First-principles data

- Ba3NF3 (space group P21/m), hydrogen interstitial (H_i), in equilibrium with the host's decomposition products: r2SCAN with HSE06 band edges formation energy in the +1 charge state with the Fermi level at the valence band maximum -1.22 eV, formation energy in the -1 charge state with the Fermi level at the valence band maximum 2.15 eV
- BaZn3V2O8(OH)2 (space group R-3m), substitutional potassium on the barium site (K_Ba): DD-RSH-CAM (remark: further charges may be stable; By its imaginary polar vibration the perfect crystal would distort at 0 K, and these numbers are for the undistorted form) ε(−/+) − E_v 0.61 eV, E_c − ε(−/+) 6.06 eV
- CaVxTi1−xO3 (x = 0.5) (space group Pnma), random alloy: r2SCAN+U mean abs. μ_spin in V spheres 0.76 Bohr magnetons
- c-indium oxide, substitutional iron on the indium site (Fe_In), Wyckoff position 8a (0, 0, 0): r2SCAN with HSE06 band edges ε(+/2+) − E_v 1.04 eV, E_c − ε(+/2+) 1.55 eV, ε(0/+) − E_v 1.30 eV, E_c − ε(0/+) 1.30 eV